First-principles data

zinc blende gallium(III) arsenide, O substituting for As (OAs), charge 0, spin 1/2, about C3v symmetry, nucleus: As with 4 Ga at 2.45 to 2.46 Å, 10.08 Å from the atom with the most spin, mean of 3 alike by PBEsol on HSE06 geometries (remark: this charge is never the stable one; the sign means little, as η is near 1) => arsenic-75 quadrupolar coupling constant C_Q -2.59 MHz
alpha-germanium monoselenide, Li substituting for Ge (LiGe) by HSE06 => d_min(Li–Se), q = -1 2.50 Å, Li off-site displacement, q = -1 0.16 Å
Si(111), with one H on each top Si atom, surface Si atom (bonded to 3 Si, and to O of the adsorbate; 0.8 Å below the adsorbate-free surface's top heavy atom) beside reacted MoO2Cl2 (split into Cl2MoO (on H and Si) and O (on Si)), coverage 0.87 per nm² by HSE06 ΔSCF on r2SCAN+rVV10 geometries (remark: its lab check passed, but had no case like this; other products may be lower) => Si 2p3/2 BE (vs. E_vac of the adsorbate-free surface, one-point calibration to experiment) 104.94 eV, Si 2p3/2 chemical shift referenced to the substrate's own Si 2p3/2 line 0.88 eV
a-InGaZnO4, Zn atom (neighbours O at 1.84, 1.87 and 1.96 Å; nearest metal Ga at 3.05 Å; 2.42 Å from the defect) at an O vacancy (charge +2; the missing O was bonded to 2 In and 1 Zn; nearest metals In at 1.9 Å, In at 2.3 Å, Zn at 2.4 Å, Ga at 3.4 Å and Ga at 3.5 Å) by r2SCAN ΔSCF (remark: not checked against measurements; a learned potential made the glass; includes a lasting rearrangement of the glass; without the cell's charged background, about 0.2 eV higher per unit of positive charge) => Zn 2p core-level shift (CLS) from the mean Zn binding energy in the pristine film 0.78 eV
the gas-phase silylation Rh(C2H4)2(acac) + Si2H6 → Rh(C2H4)2(SiH3) + SiH3OC(CH3)(CHC(CH3)(O)), acac: acetylacetonate by ωB97M-V//ωB97X-D3(BJ) (remark: not checked against measurements) => ΔH_rxn at 298 K 24.5 kJ mol⁻¹, ΔG of reaction at 100 °C and 1 bar 10.7 kJ mol⁻¹, ΔG of reaction at 200 °C and 1 bar 7.0 kJ mol⁻¹, ΔG of reaction at 300 °C and 1 bar 3.3 kJ mol⁻¹, ΔG of reaction at 400 °C and 1 bar -0.4 kJ mol⁻¹
amorphous HfO2 with 6.7 OH per nm², tetrakis(ethylmethylamido)hafnium adsorbed on a full inhibitor layer of butylphosphonic acid (bound by BuPO3H2 + OH* → PC4H10O3* + H2O; 3.3 per nm²), 1.19 nm² cell by transition-state theory on r2SCAN+rVV10 (remark: not checked against measurements; one patch of a glass that a learned potential made; with estimated vibrations) => lg(k_des/s⁻¹), molecular desorption, T = 150 °C 12.3
diffusion of the O vacancy in bulk rock-salt MgO, charge 0 by r²SCAN (remark: not checked against measurements; not relaxed in its magnetic state) => barrier to migration 4.68 eV
cyclo[CH2CH2CHCHCH]* on Mo(111) by r2SCAN+rVV10//rev-vdW-DF2 (remark: the same calculation in rev-vdW-DF2 missed its lab check) => E_f (vs. CH4(g), H2(g)) 3.85 eV
sphalerite-structure Al0.75Sc0.25N substituted with oxygen on 6.25% of the anion sites and compensating metal vacancies on 2.08% of the cation sites, no applied stress, one SQS realization with cell contents Al35Sc12N45O3 by r2SCAN+rVV10 (remark: not checked against measurements) => a lattice parameter 4.488 Å
aqueous reaction of water with the SiGe model cluster SiHF2-GeH3 that breaks the Si–Ge bond, associative mechanism in pure water, 3 extra explicit H2O, alternative to the lowest-energy path found by r2SCAN-D4/SMD//B3LYP-D4 (remark: this method missed its lab check; ωB97M-V's barriers for Ge and SiGe are far above those from measured etch rates) => ΔG‡(25 °C, largest rise from reactants or any earlier minimum) 53.9 kJ mol⁻¹
tetragonal (P42/nmc) ZrO2 with Y on 18.8% of the cation sites and compensating vacancies on 4.69% of the O sites, stress-free, one quasi-random Zr26Y6O61 cell by r2SCAN+rVV10 (remark: this method missed its lab check; the polar phase is strongly distorted; a more distorted form of the stress-free polar phase is lower; nearer to cubic than to tetragonal) => relative energy with respect to the ferroelectric Pca2_1 phase -74.1 meV per formula unit
gas-phase reaction SiBr2(CH3)2 → SiBr(CH2)(CH3) + HBr by r2SCAN+rVV10//PBE0-D3(BJ) (remark: not checked against measurements) => enthalpy of reaction at 298 K 327.2 kJ mol⁻¹
Si(001)-(2×1)-H surface, reaction H* + H* → H2(g) (recombinative desorption) at neighbouring atoms of two dimers in one row (Si-H and C-H), A = 2.36 nm² per surface cell by transition-state theory on HSE06-D3(BJ)//r2SCAN+rVV10 (remark: r2SCAN+rVV10 missed its lab check on barriers) => common logarithm of the reaction rate constant over the barrier (s⁻¹) at T = 400 °C -9.4, common logarithm of the reaction rate constant over the barrier (s⁻¹) at T = 600 °C -4.1, common logarithm of the reaction rate constant over the barrier (s⁻¹) at T = 800 °C -0.8, common logarithm of the reaction rate constant over the barrier (s⁻¹) at T = 1000 °C 1.5
OH-terminated α-cristobalite SiO2(101) bearing 4.9 single Si–OH groups per square nanometer, C atom (in a molecule with no bond to the surface; bonded to O and 2 C; one of 2 alike) of intact adsorbed hexafluoroacetylacetone (enol), surface coverage 0.61 nm⁻² by HSE06 ΔSCF on r2SCAN+rVV10 geometries (remark: its lab check passed, but had no case like this; less sure, as electrons probably drifted into a level that the hole pulls down) => C 1s BE (vs. E_vac of the adsorbate-free surface, one-point calibration to experiment) 294.41 eV
indium zinc oxide (amorphous, 5 In per 1 Zn), O atom (bonded to 4 In; 3.81 Å from the defect) at interstitial H (charge -1; as a hydroxyl; nearest metals In at 2.7 Å, In at 2.8 Å, In at 2.8 Å, In at 2.8 Å and In at 2.9 Å) by r²SCAN (remark: such values missed their lab check; a learned potential made the glass; metals trap two of the electrons, and in HSE06 such forms are almost never as stable as charge +1; includes a lasting rearrangement of the glass) => C_Q (e²qQ/h) of ¹⁷O -1.98 MHz, electric field gradient asymmetry parameter 0.78
isolated neutral Kr–Mo diatomic system, collision treated classically, repulsive wall only, lowest state found, as a function of relative translational energy by scalar-relativistic CCSD(T) (remark: not checked against measurements; less sure, as one determinant describes the pair poorly) => σ_m at 100 eV 4.92 Å², σ_m at 300 eV 3.05 Å², σ_m at 1000 eV 1.61 Å², σ_m at 3000 eV 0.842 Å²
bixbyite yttrium(III) oxide, pair made of N substituting for O and an O vacancy (NO–VO), ground-state configuration in each charge state by DD-r2SCAN (remark: the supercell may bias an open shell's anisotropy; not checked against measurements) => minimum dE_f/dε over defect orientations for biaxial tensile strain in the (001) plane, charge state 0 -45 meV/%, upper bound over defect orientations of the formation energy change per unit tensile biaxial strain in the (001) plane, defect charge 0 -26 meV/%, rate of change of the formation energy with uniaxial-stress tensile strain along [110], q = 0, lowest value over orientations -37 meV/%, rate of change of the formation energy with uniaxial-stress tensile strain along [110], q = 0, highest value over orientations 6 meV/%
a-InGaZnO (In:Ga:Zn = 2:2:1), Ga atom (neighbours O at 1.80, 1.85, 1.87 and 1.88 Å; nearest metal Zn at 3.02 Å), no defects, quench #7 by r2SCAN ΔSCF (remark: not checked against measurements; a learned potential made the glass) => Ga 2p core-level shift (CLS) from the mean Ga binding energy in the pristine film -0.48 eV
beta-trisilicon tetranitride [No. 176], Si on the N site (SiN), charge +2, spin 1/2, on the N site with 3 Si at a mean 1.73 Å, about C1 symmetry, nucleus: Si with 3 N at 1.69 to 1.72 Å and 1 Si at 2.21 Å, 2.21 Å from the atom with the most spin by PBEsol on HSE06 geometries => net spin within the atom's Voronoi cell 0.026 electrons
the reaction MoO2Cl* → MoOCl* + O* on Si-terminated Mo5Si3(110) by r2SCAN+rVV10//rev-vdW-DF2 (remark: this method puts whole depositions too far uphill) => ΔE_r (each adsorbed species calculated separately) -0.39 eV
a-InGaZnO (In:Ga:Zn = 4:1:1), In atom (bonded to 6 O; 3.42 Å from the defect) at an O vacancy (charge +2; the missing O was bonded to 2 In and 2 Zn; nearest metals In at 2.0 Å, Zn at 2.4 Å, In at 2.7 Å, Zn at 2.8 Å and In at 3.4 Å) by r²SCAN (remark: such values missed their lab check, which had only other elements; a learned potential made the glass; includes a lasting rearrangement of the glass) => C_Q (e²qQ/h) of ¹¹⁵In 209 MHz, electric field gradient asymmetry parameter 0.61
an isolated pair of neutral Ca and Co atoms, lowest electronic state found by scalar-relativistic r2SCAN => gap from the lowest to the next electron configuration found with the atoms 0.25 Å apart 0.19 eV, gap from the lowest to the next electron configuration found with the atoms 0.35 Å apart 0.45 eV, gap from the lowest to the next electron configuration found with the atoms 0.4 Å apart 0.09 eV, gap from the lowest to the next electron configuration found with the atoms 0.5 Å apart 0.72 eV, gap from the lowest to the next electron configuration found with the atoms 0.6 Å apart 0.78 eV, gap from the lowest to the next electron configuration found with the atoms 1.6 Å apart 0.49 eV
scandium trialuminide [No. 221], Fe on Al's site at the coherent twin boundary on (111) by RPBE on r2SCAN geometries (remark: not checked against measurements) => segregation energy at the site closest to the fault plane (negative = bound) -0.094 eV
wurtzite GaN co-doped with Be (4.17% of cation sites) and Sn (4.17% of cation sites), fully relaxed, single Ga44Be2Sn2N48 SQS, single domain by HSE06 (remark: not checked against measurements) => stiffness tensor element c11 361 GPa, stiffness tensor element c12 131 GPa, stiffness tensor element c13 96 GPa, stiffness tensor element c33 393 GPa, stiffness tensor element c44 99 GPa
cyclo[CH2CH2CH2CH2CH] adsorbed on Si-terminated HfSi(210) (axes b < c < a) by rev-vdW-DF2 (remark: this method missed its lab check) => E_f (vs. CH4(g), H2(g)) 3.59 eV
gaseous RuO2Br2⁻, doublet, anion of: dibromodioxoruthenium by ωB97X-D3(BJ) => Hirshfeld atomic spin population of each Br -0.02
3-layer MoSe2 slab with the stacking sequence AbA BcB CaC, stacking read from the bottom up, capitals denote anions, doped in a symmetric double-gate geometry, carrier temperature 300 K, ions clamped, steps taken as upper minus lower vacuum after extrapolating each to halfway between the outermost atomic planes by rev-vdW-DF2 (remark: the same calculation in r2SCAN+rVV10 missed its lab check) => potential jump when doped with 3×10¹³ e⁻/cm² -41.6 mV
gas-phase dissociation PtHMe3⁻ → PtMe3 + H⁻ by ωB97M-V//ωB97X-D3(BJ) (remark: not checked against measurements) => ΔE of dissociation at 0 K 3.18 eV
clean Ru(0001), reaction SiMe3(NHSiMe3) → Si2C5H16N* + CH3* (SiMe3(NHSiMe3) = hexamethyldisilazane), A = 1.01 nm² per cell by r2SCAN+rVV10 => net Bader charge of the reacting Si atom at the TS 2.84 e, net Bader charge of the reacting C atom at the TS -0.79 e
clean (001)-oriented C54 TiSi2 surface, I atom (bonded to Si, and to Ti of the surface; one of 2 alike) of intact adsorbed SiH2I2, surface coverage 0.64 nm⁻² by PBEsol ΔSCF on r2SCAN+rVV10 geometries (remark: not checked against measurements; the thin slab distorts; the surface is metastable, as it has a lower form; at best metastable, as a reacted form is lower) => BE(I 3d5/2) + Φ(adsorbate-free surface) − BE(I 3d5/2, I bonded to Si in SiH2I2 gas) -2.02 eV
3-atom W nanocluster on the clean (10-10) face of wurtzite-type ZnO, no reaction with the surface by PBEsol (remark: the same calculation in r2SCAN+rVV10 missed its lab check; rests on an intact structure that is metastable against reacting with the surface) => energy of the heaped or upright form less the flat-lying form -0.14 eV
gaseous TiF4(SMe2), name: (dimethyl sulfide)tetrafluorotitanium by ωB97M-V//ωB97X-D3(BJ) => contribution of sulfur 3p atomic orbitals to the molecular orbital that loses an electron on vertical ionization 77 %, contribution of hydrogen 1s atomic orbitals to the molecular orbital that loses an electron on vertical ionization 10 %, contribution of fluorine 2p atomic orbitals to the molecular orbital that loses an electron on vertical ionization 6 %, RMS radius of the vertically ionized orbital 1.7 Å